Computed values

r2SCAN gives tetragonal Al2Zn2O5 (P-4m2) a mass per unit volume of 4.81 g/cm3, an E_hull (compound itself excluded from the hull) of 86 meV per atom and an energy of cohesion of 5.23 eV atom⁻¹.

r²SCAN+U gives orthorhombic VThO3 (Pnma) a formation energy per atom of -3.34 eV atom⁻¹.

r2SCAN gives orthorhombic sodium beryllate (Na2BeO2) (Ibam) a bulk modulus K of 83 GPa.

r2SCAN gives monoclinic CoFeNb2 (C2/m) a mass per unit volume of 8.63 g/cm3, an E_hull (compound itself excluded from the hull) of 56 meV per atom, an energy of cohesion of 5.62 eV atom⁻¹ and an electronic DOS g(E_F) of 0.85 per eV per atom.

r2SCAN gives a (31-1)-oriented monoclinic MoTaC surface (C2/m) a vacuum work function of 4.36 eV.

r²SCAN+U predicts that orthorhombic Mo4Gd4O11 (Pbam) has a total magnetic moment per atom of 0.00 μ_B/atom.

r²SCAN+rVV10 predicts that trigonal cupric selenide (CuSe) (P-3m1) has a formation energy per atom of -0.15 eV atom⁻¹. As measured, CuSe (P63/mmc) has a formation enthalpy of -39.5 kJ/mol (298 K).

HSE06 predicts that monoclinic TaFe2Ca2N5 (P2_1) has a computed E_g (direct) of 2.70 eV and a mass per unit volume of 5.20 g/cm3.

r²SCAN+rVV10 gives TiMo2Te4 (C2/m) a formation energy per atom of -0.35 eV atom⁻¹.

r2SCAN predicts that tetragonal MnCaBa2Se4 (P4/mmm) has a formation energy per atom of -1.76 eV atom⁻¹.

r²SCAN+rVV10 predicts that monoclinic Nb2Cu3N3S (Pc) has a total magnetic moment per atom of 0.00 μ_B/atom.

r²SCAN+U+rVV10 predicts that CoWO3(SeO4) (P21/c) (remark: the magnetic order is undecided) has a total magnetic moment per atom of 0.00 μ_B/atom.

r²SCAN+rVV10 predicts that orthorhombic TiPb3O6 (Cmc2_1) has a mass per unit volume of 8.36 g/cm3, an E_hull (compound itself excluded from the hull) of 113 meV per atom and an energy of cohesion of 4.90 eV atom⁻¹.

r²SCAN+U+rVV10 gives BiCrGeO5 (Pbam) a formation energy per atom of -1.94 eV atom⁻¹.

r2SCAN predicts that tetragonal Bi2CaO6 (P4_2/mnm) has a modulus of rigidity (G) of 58 GPa and a modulus of elasticity of 150 GPa.

r²SCAN+rVV10 gives tetragonal MoCoNiS4 (I-4) (remark: the magnetic order is undecided) a total magnetic moment per atom of 0.14 μ_B/atom.

r²SCAN+U predicts that triclinic In2Ni2O5 (P-1) has a formation energy per atom of -1.53 eV atom⁻¹.

r2SCAN gives monoclinic Sr2TeO5 (P2_1/c) a formation energy per atom of -2.33 eV atom⁻¹.

r²SCAN+rVV10 predicts that monoclinic FeBSe3 (C2/m) has a max. atomic moment of 2.87 μ_B, a saturation magnetisation μ_0M_s of 0.00 T, a modulus of the electron spin polarization P(E_F) of 0.00 % and an energetic preference for ferromagnetism over the lowest-lying alternative ordering of -18 meV per magnetic atom.

HSE06 predicts that trigonal W3As4Se12 (P31m) has a computed E_g (direct) of 0.93 eV and a computed electronic band gap E_g with SOC included of 0.78 eV.

r²SCAN+rVV10 gives orthorhombic cadmium(II) telluride (CdTe) (Pnma) a formation energy per atom of -0.48 eV atom⁻¹. Experiment gives CdTe (zincblende, F-43m) a formation enthalpy of -22.1 kcal/mol.

r²SCAN+rVV10 predicts that CrNbRuSe6 (P-1) has a formation energy per atom of -0.70 eV atom⁻¹.

r2SCAN predicts that orthorhombic V2Ba2Se5 (Pnma) has a computed band-gap energy of 0.00 eV.

HSE06 gives rhombohedral Li2MgC2O6 (R-3) a computed band-gap energy of 6.60 eV.

PBEsol predicts that tetragonal Co2Cu4K2S5 (I4/mmm) has a formation energy per atom of -0.55 eV atom⁻¹.

r²SCAN+U+rVV10 gives rhombohedral SnCoY2O6 (R-3m) a formation energy per atom of -2.59 eV atom⁻¹.

r2SCAN gives a (010)-oriented orthorhombic AgTlK4S4 surface (I222) an ionisation energy of 4.01 eV.

r2SCAN gives SrMgZr2N4 (R-3m) a modulus of rigidity (G) of 120 GPa and a modulus of elasticity of 293 GPa.

r²SCAN+rVV10 gives monoclinic NbSnF6 (C2/m) a formation energy per atom of -2.98 eV atom⁻¹.

r2SCAN gives monoclinic Zr5O3 (C2/m) a mass per unit volume of 7.04 g/cm3, an E_hull (compound itself excluded from the hull) of 100 meV per atom, an energy of cohesion of 6.74 eV atom⁻¹ and an electronic DOS g(E_F) of 0.26 per eV per atom.

PBEsol gives Y5FeRh4H30 (R-3m) a mass per unit volume of 5.05 g/cm3 and an electronic DOS g(E_F) of 0.08 per eV per atom.

r²SCAN+U predicts that trigonal NiCa4O5 (P-3m1) has a volume per atom of 12.7 A^3/atom.